DFT results

| Formula | Space group | Case | Method | Result |
|---|---|---|---|---|
| La₅Ir₃In₂ | I2₁3, No. 199 | Mössbauer signal from 193Ir nuclei | r²SCAN | QS(Ir) 5.95 mm/s; electric field gradient (EFG) Vzz at iridium nuclei 34.0 ×10²¹ V/m²; (Vxx − Vyy)/Vzz at the Ir site 0.93 |
| TiNb₁₄Ir | Cmmm, No. 65 | Mössbauer signal from 193Ir nuclei | r²SCAN | QS(Ir) 0.37 mm/s; electric field gradient (EFG) Vzz at iridium nuclei 2.36 ×10²¹ V/m²; (Vxx − Vyy)/Vzz at the Ir site 0.30 |
| Sc₃Mg₃PtAu₂ | P-62m, No. 189 | Mössbauer signal from 197Au nuclei | r²SCAN | QS(Au) -0.31 mm/s; electric field gradient (EFG) Vzz at gold nuclei -2.91 ×10²¹ V/m²; (Vxx − Vyy)/Vzz at the Au site 0.00 |
| Sr₈NiAu₂ | C2/m, No. 12 | Mössbauer signal from 197Au nuclei | r²SCAN | QS(Au) -1.18 mm/s; electric field gradient (EFG) Vzz at gold nuclei -10.9 ×10²¹ V/m²; (Vxx − Vyy)/Vzz at the Au site 0.35 |
| Cu₄Au | Immm, No. 71 | Mössbauer signal from 197Au nuclei | r²SCAN | QS(Au) 1.47 mm/s; electric field gradient (EFG) Vzz at gold nuclei 12.0 ×10²¹ V/m²; (Vxx − Vyy)/Vzz at the Au site 0.99 |
| AuMo₆Se₆ | C2/m, No. 12 | Mössbauer signal from 197Au nuclei | r²SCAN+rVV10 | QS(Au) -2.67 mm/s; electric field gradient (EFG) Vzz at gold nuclei -25.1 ×10²¹ V/m²; (Vxx − Vyy)/Vzz at the Au site 0.09 |
| BaAuPuTe₃ | Cmcm, No. 63 | Mössbauer signal from 197Au nuclei | r²SCAN+rVV10 | QS(Au) -0.72 mm/s; electric field gradient (EFG) Vzz at gold nuclei -6.20 ×10²¹ V/m²; (Vxx − Vyy)/Vzz at the Au site 0.78 |
| La₂Ni₃Ir | R-3m, No. 166 | Mössbauer signal from 193Ir nuclei | r²SCAN | QS(Ir) -4.79 mm/s; electric field gradient (EFG) Vzz at iridium nuclei -31.1 ×10²¹ V/m²; (Vxx − Vyy)/Vzz at the Ir site 0.00 |